| Crystal | Space group | System | Functional | Remark | E_f [eV/atom] |
|---|---|---|---|---|---|
| TaNb2Si6 | C222 | - | DFT-PBE | - | -0.5 |
| Bi2In5Ag3Au2 | Cm | - | DFT-PBEsol | - | 0.0 |
| Al12P6BiSb4As | Cm | - | MACE-MPA-0 (machine-learned potential) | - | -0.3 |
| TaSi4C5 | P3m1 | - | DFT-r2SCAN | - | -0.2 |
| VTaP2 | C2 | - | PET-OMAD-S (machine-learned potential) | - | -1.0 |
| MgZnSe2 | P3m1 | - | MACE-MPA-0 (machine-learned potential) | - | -1.0 |
| Fe6La6P17 | I-43m | - | DFT-PBE | - | -0.8 |
| Ni4PtFe3Mn2 | P4mm | - | MACE-MPA-0 (machine-learned potential) | - | -0.1 |
| VBaS3 | P6_3/mmc | - | DFT (LDA) | doubtful: it includes the strain energy of another functional's geometry | -1.5 |
| TaRuO4 | Cmmm | - | LAK | doubtful: it includes the strain energy of another functional's geometry | -2.3 |
| MnFeF4 | P-4m2 | - | PBE+U | - | -2.7 |
| ZrHfMg2O6 | P4/mmm | - | SevenNet-0 (machine-learned potential) | - | -2.5 |
| FeTi2Te3Se | Cm | - | vdW-DF-C09 | - | -0.6 |
| Mn3Co3Ni2N2 | P-4m2 | - | DFT-PBEsol | - | -0.1 |
| W3VS8 | P-6m2 | - | PET-OMat-S (machine-learned potential) | doubtful: it includes the strain energy of another functional's geometry | -0.8 |
| AlIn3PSb3 | R3m | - | DFT (LDA) | - | -0.1 |
| TiZr3HfN5 | Cm | - | rVV10 | doubtful: it includes the strain energy of another functional's geometry | -1.8 |
| SnGe2S3 | Cm | - | DFT (LDA) | doubtful: it includes the strain energy of another functional's geometry | -0.4 |
| CrWSb2 | P-6m2 | - | DFT-PBE | not the ground state | 0.5 |
| ordered Ge0.25Si0.75O2 | P312 | P312 order with 38% unlike pairs | DFT-PBE | doubtful: it includes the strain energy of another functional's geometry | -2.5 |
| In3AlAs3Bi | R3m | - | SCAN | doubtful: it includes the strain energy of another functional's geometry | -0.2 |
| In8Te2Se3S3 | P3m1 | - | PBE+D3(BJ) | - | -0.4 |
| Ge7Sn5 | R3 | - | PET-OMat-S (machine-learned potential) | - | 0.0 |
| TaSbS5 | I4mm | - | DFT-PBE | - | -0.2 |